1. monoclinic ZrO2 in P21/c, Au on Zr's site, charge -2, spin 1/2, about C1 symmetry, nucleus: Au with 4 O at 2.06 to 2.22 Å, part of the defect and with the most spin: HSE06 hybrid DFT Voronoi spin population of the atom 0.547 electrons, s-projected spin magnetization within the atom's PAW sphere -0.015 electrons, p-projected spin magnetization within the atom's PAW sphere -0.004 electrons, atomic d spin population ρd (PAW sphere) 0.564 electrons
2. amorphous Si4O5N2, reaction Si-O + H2 → Si-H + H-O of one molecule with one Si-O bond, at one 1.63 Å bond picked as typical, with the attacked Si bonded to 2 O and 2 N, and the leaving O to 2 Si at an angle of 152° to the bond: r²SCAN on r²SCAN+rVV10 geometries (remark: not checked against measurements; a learned potential made the glass) initial-state energy (molecule next to the bond) referenced to the free gas and the bare glass -0.05 eV
3. β-Si3N4(0001) surface with 6.0 NH2 and 6.0 NH groups per nm², etch step (*N)2(*NH)Si(NH2) + HF(g) + HF(g) → (*N)(*NH)SiF(NH2) + *NH + HF(g) (HF breaking the Si-N back bond (to *N), with a second HF as the proton's relay), 1.50 nm² cell: HSE06-D3(BJ)//r²SCAN+rVV10 (remark: not checked against measurements; a proton is already shared or passed in the adsorbed state) co-adsorption energy of both molecules before reaction (negative if bound) -1.44 eV
4. excess Ir atom in non-crystalline Ta2O5, mean over cells' lowest sites: HSE06 on r²SCAN geometries (remark: not checked against measurements; a learned potential made the glass) (+3/+1) charge transition level above the VBM 2.75 eV, (+1/−1) charge transition level above the VBM 3.47 eV
5. bare TiN(100), surface Ti atom (bonded to 5 N, and to N of the adsorbate; 0.2 Å above the adsorbate-free surface's top heavy atom) beside the adsorbed product of the step SiMe3(NHSiMe3) → SiMe3* + NHSiMe3*, coverage 0.86 per nm²: RPBE ΔSCF on r²SCAN+rVV10 geometries (remark: its lab check passed, but had no case like this; the program warned about the relaxation's electronic state; its calibration, in a metal, may not carry over; the product may have lower forms) BE(Ti 2p3/2) relative to the Fermi edge with single-line experimental calibration 455.25 eV
6. MoS2, recoiling Mo atom, 2H polytype, bonded to 6 S, 150-atom cell at 0 K, at r2SCAN+rVV10's lattice, kicked along [-0.32 1 -0.68 -0.47], 16° from pointing at a bonded neighbour, on a line that passes 0.7 Å from the S atom 2.3 Å ahead, one trajectory after a recoil of 22.6 eV: r²SCAN molecular dynamics primary knock-on atom (PKA) kinetic energy Ek at a simulation time of 766.52 fs 0.29 eV, primary knock-on atom (PKA) kinetic energy Ek at a simulation time of 1146.71 fs 0.11 eV
7. unsupported 8-cation-layer HfO2 (112) slab cleaved from the tetragonal P42/nmc phase, indexed on a 3.6 × 3.6 × 5.2 Å cell, with 1 × (O replaced by 2 Cl) on each face per 36 Å² cell: LDA on r²SCAN+rVV10 geometries (remark: not checked against measurements; the bare film is only metastable; it may have no barrier to the lower form; only metastable) reaction energy ΔEr of the pristine film with HCl, releasing H2O, per O replaced by 2 Cl (negative if favourable) -2.751 eV
8. P-4m2 phase of InAlP2 in which zinc substitutes for 12.5% of the indium atoms (1.4×10²¹ dopants per cm³), ordered alloy, periodic array of neutral dopants, at the undoped r2SCAN lattice, no spin-orbit coupling: HSE06 on r²SCAN geometries (remark: this method missed its lab check) conductivity effective mass of the undoped host with the same number of holes in the rigid-band model 0.667 mₑ, bare plasma frequency ωp of the pristine host under rigid-band p-type doping to the same carrier density 1.68 eV